Task: estimate the r2SCAN on PBEsol geometries result for copper atoms randomly occupying nickel lattice sites in NiSi in Pnma (12.0 defects per 100 lattice sites, i.e. 24% of the Ni sublattice) (remark: a cell changed shape, which a film might not allow).
Answer: density of states at the Fermi level 0.31 states/(eV atom)